{"formula": "TlSbO₃", "sg": "R3̄, No. 148", "xc": "hybrid DFT (HSE06)", "calculated E_gap [eV]": 3.20}
{"formula": "LaZn₃N₃", "sg": "P6₃/m, No. 176", "xc": "hybrid DFT (HSE06)", "calculated E_gap [eV]": 1.73}
{"formula": "U₂Re₂Os", "sg": "R3̄m, No. 166", "xc": "DFT (r2SCAN)", "calculated E_gap [eV]": 0.00}
{"formula": "Ca₆GaSiN₂", "sg": "Fm3̄m, No. 225", "xc": "DFT (r2SCAN)", "calculated E_gap [eV]": 0.28}
{"formula": "Ca₃Lu₂C₇", "sg": "I4/mmm, No. 139", "xc": "hybrid DFT (HSE06)", "calculated E_gap [eV]": 0.17}
{"formula": "TlHg2GaSe4", "sg": "I222", "xc": "hybrid DFT (HSE06)", "calculated E_gap [eV]": 1.80}
{"formula": "LiLa₂NbO₆", "sg": "R3̄, No. 148", "xc": "DFT (r2SCAN)", "calculated E_gap [eV]": 4.03}
{"formula": "dolomite-type SrSn(BO3)2", "sg": "R-3", "xc": "r2SCAN+U", "calculated E_gap [eV]": 4.62}